Compound	Space group	System	Functional	Remark	Average nearest-neighbor distance ⟨dNN⟩ [Å]	Slab thickness between the outermost nuclei [Å]	Shortest interatomic contact [Å]
WPd₈	I4/mmm	(110) slab, 11.6 Å slab	r²SCAN	-	2.679	9.654	2.652
CoAgAl	I4mm	(100) slab, 8.7 Å slab	r²SCAN	-	2.485	7.933	2.328
PtGeTe	Pca21	(010) surface, 6.3 Å film	r²SCAN	-	2.533	4.606	2.474
V2FeNiSn2	I-42d	(110) surface, 8.1 Å film	GGA-PBEsol	doubtful	2.343	6.789	2.157
Ru2AgCu3	Amm2	(010) surface, 6.3 Å film	GGA-PBEsol	-	2.420	5.455	2.258
PdAu₆In₂	C2/m	(010) slab, 8.2 Å slab	r²SCAN	-	2.812	6.498	2.679
KHgS	C2/m	(001) slab, 14.2 Å slab	r²SCAN	-	2.840	11.62	2.677
RhPt₄Al₅	P4/m	(101) slab, 11.3 Å slab	r²SCAN	-	2.500	10.55	2.425